Calculated properties

[DFT (r2SCAN)] CrCo3Ni [No. 2]: plasma frequency = 3.63 eV, rms Fermi velocity = 2.56 ×10⁵ m/s, resistivity times mean free path = 11.0 ×10⁻¹⁶ Ω m², lowest plasma frequency = 3.17 eV, highest plasma frequency = 3.98 eV, resistivity times mean free path along best axis = 8.61 ×10⁻¹⁶ Ω m²
[r²SCAN+rVV10] Ba2AgSb3 [No. 69]: plasma frequency = 2.40 eV, rms Fermi velocity = 4.99 ×10⁵ m/s, resistivity times mean free path = 45.9 ×10⁻¹⁶ Ω m², lowest plasma frequency = 1.24 eV, highest plasma frequency = 3.15 eV, resistivity times mean free path along best axis = 29.9 ×10⁻¹⁶ Ω m²
[DFT (r2SCAN)] CaPtRhO6 [No. 163]: plasma frequency = 0.74 eV, rms Fermi velocity = 1.53 ×10⁵ m/s, resistivity times mean free path = 145 ×10⁻¹⁶ Ω m², lowest plasma frequency = 0.71 eV, highest plasma frequency = 0.80 eV, resistivity times mean free path along best axis = 115 ×10⁻¹⁶ Ω m²
[DFT (r2SCAN)] Th2Mn2Ge2C [No. 12]: plasma frequency = 1.51 eV, rms Fermi velocity = 2.13 ×10⁵ m/s, resistivity times mean free path = 49.2 ×10⁻¹⁶ Ω m², lowest plasma frequency = 1.33 eV, highest plasma frequency = 1.70 eV, resistivity times mean free path along best axis = 39.4 ×10⁻¹⁶ Ω m²